Task: estimate the hybrid DFT (HSE06) result for a V_O complex with 2 N replacing 2 neighboring O, near the a-HfO₂/a-In₂O₃ interface (0.0 Å into the amorphous HfO2 from interface 1) (remark: one site in one model; one charge is only metastable; the defect moves or rebonds away from this site; includes a wider rearrangement of the stack; this method missed its lab check).
Answer: ε(+3/+2) − E_VBM, a-In₂O₃ 2.43 eV, ε(+2/+1) − E_VBM, a-In₂O₃ 3.03 eV and ε(+2/0) − E_VBM, a-In₂O₃ 2.52 eV